Within r2SCAN+rVV10, a single Mn adatom on suspended graphene containing a divacancy with its 4 edge atoms alternately replaced by N and O (where it lands) (remark: this method missed its lab check) is found to have a distance from the sheet's mid-plane of 0.71 Å.

the Σ51 (551)[1-10] symmetric tilt grain boundary in rock-salt HfN was studied in RPBE (remark: not checked against measurements; a lower structure may exist), where its work of separation (W$_{sep}$) equals 2.60 J m⁻².

Within r2SCAN with semicore states, an O atom (bonded to 2 In and 1 Ga at 1.83 to 2.11 Å) in a-InGaZnO$_4$ cooled at a rate of 3 × 10¹² K/s (defect-free, quenched sample 1) (remark: such values missed their lab check; a learned potential made the glass) is found to have a C_Q(¹⁷O) of 5.45 MHz.

the asymmetric 40.5° grain boundary (5 -14 3)/(-5 -13 6) (Σ23) in CsCl-type NiAl was studied in PBEsol + Landauer transport (remark: the same calculation in r2SCAN missed its lab check on pure metals' clean boundaries), where its resistance–area product (RA) equals 0.770 fΩ m², its ⟨R⟩ for electrons impinging from the (5 -14 3) grain equals 43.5 %, its ⟨R⟩ for electrons impinging from the (-5 -13 6) grain equals 44.7 % and its Landauer conductance divided by cross-sectional area equals 0.5735 ×10¹⁵ S/m².

tetragonal BaOs$_2$P$_2$ [I4/mmm] (r2SCAN structure) was studied in HSE06, where its v$_F$ (Fermi-surface average) equals 5.85 ×10⁵ m/s.

the gas-phase dissociation Mo(NMe2)⁺ → Mo + NMe2⁺ was studied in ωB97M-V//ωB97X-D3(BJ) (remark: not checked against measurements; a ground state's spin is unsure; the ion is taken intact, though it has a lower isomer), where its D(0 K) equals 4.86 eV.

Within ωB97M(2)//PBE0-D3(BJ), the gas-phase reaction In(dmap) → In + dmap (dmap: 1-dimethylamino-2-propoxo) (remark: not checked against measurements; spin-orbit coupling is treated only roughly) is found to have a bond-breaking enthalpy at 298 K of 381.2 kJ mol⁻¹.

Slip by [100] on (001) in W [Pm-3n] (between atomic planes 1.26 Å apart) was studied in r2SCAN, where its magnitude of the slip vector equals 5.054 Å.

Within LAK on r2SCAN geometries, an O atom (neighbours In at 2.09 Å (which has 4 O), In at 2.19 Å (5 O), In at 2.37 Å (6 O), In at 2.46 Å (6 O); 2.35 Å from the defect) at an O vacancy (charge +1; the missing O was bonded to 4 In; nearest metals In at 2.0 Å, In at 2.2 Å, In at 2.3 Å, In at 2.7 Å and In at 3.4 Å) in amorphous form of In$_2$O$_3$ (remark: a learned potential made the glass; it may ionize in a larger cell; this form is never the stable one in HSE06) is found to have an integrated s spin density within the atom's PAW sphere of 0.004 electrons and an atomic p spin population (PAW sphere) of 0.048 electrons.

Within CCSD(T)//ωB97X-D3(BJ), the gas-phase dissociative electron attachment e⁻ + GaH2(NHtBu) → GaH2 + NHtBu⁻ (remark: not checked against measurements) is found to have a 0 K thermochemical threshold energy of 3.03 eV.

the reaction Ti(N(CH3)2)* + H* → Ti* + HN(CH3)2* on Al-terminated γ-TiAl(110) was studied in rev-vdW-DF2 (remark: this method missed its lab check; the saddle is only one stage's, and another may be higher; DFT didn't follow the whole path), where its activation energy relative to the separately adsorbed reactants equals 1.40 eV.

Within rev-vdW-DF2, chlorine transfer from adsorbed Si$_2$Cl$_6$ to the Si-terminated TiSi(210) surface (b < c < a setting) to form adsorbed SiCl$_2$SiCl$_3$ (remark: this method missed its lab check; DFT didn't follow the whole path; the saddle is mainly another motion than the bond's breaking) is found to have an E$_{TS}$ − E$_{IS}$, with the adsorbed reactant as initial state of 0.07 eV and a transition-state energy referenced to the vapour-phase reactant of -0.92 eV.